DFT results

Crystal  Symmetry  Case  Functional  Remark  Maximum power factor per unit relaxation time (PF/τ) at 300 K [×10¹⁰ W/(m K² s)]  Maximum power factor per unit relaxation time (PF/τ) at 600 K [×10¹⁰ W/(m K² s)]  Maximum power factor per unit relaxation time (PF/τ) at 900 K [×10¹⁰ W/(m K² s)]
LuBiO4  C2/c, #15  n-type carriers  r2SCAN with spin–orbit coupling  The undoped crystal's own electrons and holes change the coefficient by 10 μV/K or more up to 10¹⁸ per cm³ at 900 K, and the second set's often at heavier doping and lower temperature too. Those values hang on the gap, and on giving electrons and holes the same relaxation time. r2SCAN usually makes a gap too narrow. HSE06 gives these bands a gap of 2.07 eV  2.2  6.0  11